Simulation summary

Pmmn Ag$_3$Sn (100) on top of Pm$\bar{3}$m YPd$_3$ (111) / r2SCAN+rVV10 / separation work 2.62 J/m^2 / shortest interfacial contact distance 2.69 Å / V$_{CPD}$ 0.364 eV
Pm-3m MgAu(111) on P63/mmc YSF(0001) / r2SCAN+rVV10 (remark: this method failed a lab check: work of separation) / separation work 0.879 J/m^2
Cmcm hafnium digermanide (010) on top of Im$\bar{3}$m molybdenum (110) / r2SCAN+rVV10 / separation work 4.32 J/m^2 / shortest interfacial contact distance 2.55 Å / V$_{CPD}$ -0.790 eV
P6$_3$/mmc terbium (10$\bar{1}$1) on top of Im$\bar{3}$m niobium (110) / r2SCAN+rVV10 / separation work 2.88 J/m^2 / shortest interfacial contact distance 2.93 Å / V$_{CPD}$ -1.43 eV
F$\bar{4}$3m zinc telluride (110) on top of I$\bar{4}$2m Cu$_2$CdSiTe$_4$ (103), fit 3 / r2SCAN+rVV10 / separation work 0.291 J/m^2 / shortest interfacial contact distance 2.42 Å / interface dipole -0.205 eV
I4/mmm indium (101) on top of R$\bar{3}$m copper aluminum oxide (01$\bar{1}$2) / r2SCAN+rVV10 (remark: this method failed a lab check: work of separation) / separation work 0.604 J/m^2
Pnma molybdenum trioxide (100) on top of F$\bar{4}$3m indium arsenide (110), fit 2 / r2SCAN+rVV10 / separation work 0.468 J/m^2 / shortest interfacial contact distance 1.84 Å / interface dipole 2.06 eV
P6$_3$/mmc AuSn (10$\bar{1}$0) on top of Fm$\bar{3}$m platinum (111), fit 4 / r2SCAN+rVV10 / separation work 2.73 J/m^2 / shortest interfacial contact distance 2.62 Å / V$_{CPD}$ -1.48 eV